At the r2SCAN ΔSCF level, an In atom (neighbours O at 2.09, 2.10, 2.14 and 2.45 Å; H at 1.79 Å; nearest metal Ga at 3.14 Å; 1.79 Å from the defect) at interstitial H (charge -1; as H on metal; nearest metals In at 1.8 Å, Zn at 2.0 Å, Ga at 2.9 Å, Ga at 3.0 Å and Ga at 3.2 Å) in InGaZnO4 (amorphous) (remark: not checked against measurements; a learned potential made the glass; usually not the lowest form at this charge; includes a lasting rearrangement of the glass; without the cell's charged background, about 0.2 eV higher per unit of positive charge) shows a XPS chemical shift ΔEb of the In 3d level relative to its mean in the defect-free film of -0.14 eV.